OH/H-terminated Ge(100)-(2×1) (one of each per dimer, all OH on the same side of the dimer row), band of the Hf-N stretch of N bonded to two C and Hf (mixed with the rock of CH3 bonded to C; rock of CH3 bonded to N; the highest in wavenumber of 3 such; one mode per cell) at the reacting site after the step O-H* + Hf(NEtMe)4 → O-Hf(NEtMe)3* + HNEtMe, 1.3 nm² cell
functional: rev-vdW-DF2
remark: the product may have lower forms
harmonic wavenumber: 558 cm-1

β-Si3N4(0001) with 6.0 NH2 and 6.0 NH per nm², band of the N-C stretch of CH2 bonded to C and N (mixed with the N-C stretch of CH3 bonded to N; rock of CH3 bonded to C; 2 modes per cell) at the reacting site after the step N-H* + Hf(NEtMe)4 → N-Hf(NEtMe)3* + HNEtMe, 1.5 nm² cell
functional: r2SCAN+rVV10
remark: such values missed their lab check in r2SCAN+rVV10; the product may have lower forms
harmonic wavenumber (intensity-weighted mean): 1155 cm-1

low quartz (silica), hydrogen–vacancy defect pair (H(i)–Va(O)), charge -1, C1 symmetry, local vibrational mode: the 2nd highest of 2, in a phonon gap
functional: PBEsol at r2SCAN's lattice
remark: its lab check passed, but had no case like this
harmonic wavenumber: 954 cm-1

Si(001)-(2×1):H surface (termination intact outside the sites involved), band of the Si-H stretch of SiH bonded to Ge and two Si (one mode per cell) at the reacting site after the step GeH4(g) → GeH3* + H* (at the two atoms of one dimer (bare Si and bare Ge)), 2.4 nm² cell
functional: DFT-PBEsol
remark: the product may have lower forms
harmonic wavenumber: 2094 cm-1

gaseous CoOCl2⁺, quintet, rearranged, cation of: dichlorooxocobalt
functional: ωB97X-D3(BJ)
harmonic wavenumber (mode 1 of 6 in ascending order): 63 cm-1
harmonic wavenumber (mode 2 of 6 in ascending order): 76 cm-1
harmonic wavenumber (mode 3 of 6 in ascending order): 105 cm-1
harmonic wavenumber (mode 4 of 6 in ascending order): 249 cm-1
harmonic wavenumber (mode 5 of 6 in ascending order): 569 cm-1
harmonic wavenumber (mode 6 of 6 in ascending order): 795 cm-1

AlN(10-10), with one NH2 on each top Al and one H on each top N, band of the rock of CH3 bonded to C (mixed with the rock of CH2 bonded to C and N; the 3rd highest in wavenumber of 3 such; 2 modes per cell) at the reacting site after the step N-H* + Hf(NEtMe)4 → N-Hf(NEtMe)3* + HNEtMe, 0.9 nm² cell
functional: DFT-PBEsol
remark: the product may have lower forms
harmonic wavenumber (intensity-weighted mean): 753 cm-1

monoclinic hafnia, interstitial carbon, charge +1, C1 symmetry, local vibrational mode: the 2nd highest of 2, an asymmetric O-C-O stretch
functional: PBEsol at r2SCAN's lattice
remark: its lab check passed, but had no case like this
harmonic wavenumber: 898 cm-1

alpha-gallium nitride, hydrogen–scandium defect pair (H(i)–Sc(Ga)), charge +1, Cs symmetry, local vibrational mode: the 2nd highest of 5, a bend or wag of H across its bond to N
functional: RPBE at r2SCAN's lattice
harmonic wavenumber: 980 cm-1

gaseous NbO2Cl, name: chlorodioxoniobium
functional: ωB97X-D3(BJ)
harmonic wavenumber (mode 1 of 6 in ascending order): 133 cm-1
harmonic wavenumber (mode 2 of 6 in ascending order): 167 cm-1
harmonic wavenumber (mode 3 of 6 in ascending order): 327 cm-1
harmonic wavenumber (mode 4 of 6 in ascending order): 439 cm-1
harmonic wavenumber (mode 5 of 6 in ascending order): 1010 cm-1
harmonic wavenumber (mode 6 of 6 in ascending order): 1062 cm-1

(0001)-oriented α-Al2O3 with a hydroxylated surface (15.3 bridging OH sites/nm²), band of the O-H stretch of hydrogen-bonded OH bonded to two Al (mixed with the O-H stretch of weakly hydrogen-bonded OH bonded to two Al; the highest in wavenumber of 3 such; one mode per cell) at the reacting site after the step O-H* + SiMe3Cl → O-SiMe3* + HCl, 1.4 nm² cell
functional: HSE06-D3(BJ)
remark: such values missed their lab check in r2SCAN+rVV10; the product may have lower forms
harmonic wavenumber: 3904 cm-1

4H-silicon carbide, oxygen–hydrogen defect pair (O(i)–H(i)), 4H polytype, charge +1, Cs symmetry, local vibrational mode: the 3rd highest of 7, mainly a stretch of C-O
functional: PBEsol at r2SCAN's lattice
harmonic wavenumber: 1151 cm-1

pristine Ru(0001), band of the symmetric Ru-O stretch of O bonded to three Ru (2 modes per cell) at the reacting site after the step O2 → O* + O* (O2 dissociates at its O-O bond), 1.0 nm² cell
functional: r2SCAN+rVV10
remark: such values missed their lab check in r2SCAN+rVV10; the product may have lower forms
harmonic wavenumber (intensity-weighted mean): 551 cm-1

Si0.5Ge0.5(100)-(2×1), with one Cl on each dimer atom, band of the Si-Cl stretch of Cl bonded to Si (mixed with the motion of the slab's own bonds; 4 modes per cell), 1.2 nm² cell
functional: DFT-PBEsol
remark: one random arrangement of the alloy
harmonic wavenumber (intensity-weighted mean): 557 cm-1

hydroxylated bixbyite In2O3(111), with 3.4 bridging OH per nm², band of the antisymmetric deformation of CH3 bonded to Si (6 modes per cell) at the reacting site after the step O-H* + SiMe3(NMe2) → O-SiMe3* + HNMe2, 1.8 nm² cell
functional: rev-vdW-DF2
remark: such values missed their lab check in r2SCAN+rVV10; the product may have lower forms
harmonic wavenumber (intensity-weighted mean): 1410 cm-1

IGZO (InGaZnO4) in P2/m, no. 10, vacancy–silicon defect pair (Va(In)–Si(Ga)), Ga and Zn ordered in rows, charge -2, C1 symmetry, local vibrational mode: the highest of 4, mainly a stretch of O-Si
functional: RPBE at r2SCAN's lattice
remark: its lab check passed, but had no case like this
harmonic wavenumber: 902 cm-1

clean Si0.75Ge0.25(001)-2×1, band of the bend of SiH bonded to two Cl and Si (the higher in wavenumber of 2 such; one mode per cell) at the reacting site after the step SiH2Cl2(g) → SiHCl2* + H* (at the two atoms of one dimer (bare Si and bare Si)), 2.4 nm² cell
functional: rev-vdW-DF2
remark: the product may have lower forms
harmonic wavenumber: 744 cm-1

beta-gallium(III) oxide, silicon incorporated on the gallium sublattice, charge +1, at a 4-fold site of Ga, Cs symmetry, local vibrational mode: the 3rd highest of 4
functional: DFT-r2SCAN
remark: its lab check passed, but had no case like this; may lie within the host's longitudinal optical band
harmonic wavenumber: 855 cm-1
harmonic wavenumber (³⁰Si in place of ²⁸Si at the defect's Si): 847 cm-1